DFT results

## amorphous In-Ga-Zn-O (In:Ga:Zn = 2:1:3), Zn atom (bonded to 4 O; to 5 O without the defect; 2.41 Å from the defect) at an O vacancy (charge 0; the missing O was bonded to 3 In and 1 Zn; nearest metals In at 2.2 Å, In at 2.3 Å, Zn at 2.4 Å, Zn at 3.2 Å and Zn at 3.2 Å)
r²SCAN results
remark: not checked against measurements; a learned potential made the glass; it may ionize in a larger cell; includes a lasting rearrangement of the glass; with the core hole its sign may differ
initial-state Zn 1s binding-energy shift (relative to its element's mean in the defect-free film): 0.13 eV
initial-state Zn 1s binding-energy shift (relative to the same atom without the defect): 0.21 eV

## amorphous GaZnO_x (Ga/Zn = 1/5), Zn atom (bonded to 4 O; 3.15 Å from the defect) at an O vacancy (charge 0; the missing O was bonded to 1 Ga and 3 Zn; nearest metals Ga at 1.5 Å, Zn at 1.6 Å, Zn at 2.7 Å, Zn at 2.8 Å and Zn at 3.1 Å)
r²SCAN results
remark: not checked against measurements; a learned potential made the glass; with the core hole its sign may differ
initial-state Zn 1s binding-energy shift (relative to its element's mean in the defect-free film): -0.50 eV
initial-state Zn 1s binding-energy shift (relative to the same atom without the defect): -0.14 eV

## amorphous Ga-Zn oxide (Ga:Zn = 1:2), Zn atom (bonded to 4 O; 2.80 Å from the defect) at interstitial H (charge -1; as a hydroxyl; nearest metals Ga at 2.4 Å, Ga at 2.5 Å, Zn at 2.8 Å, Ga at 2.8 Å and Zn at 3.3 Å)
r²SCAN results
remark: not checked against measurements; a learned potential made the glass; it may ionize in a larger cell; metals trap two of the electrons, and in HSE06 such forms are almost never as stable as charge +1; includes a lasting rearrangement of the glass; without the cell's charged background, about 0.2 eV higher per unit of positive charge; with the core hole its sign may differ
initial-state Zn 1s binding-energy shift (relative to its element's mean in the defect-free film): -0.17 eV
initial-state Zn 1s binding-energy shift (relative to the same atom without the defect): -0.10 eV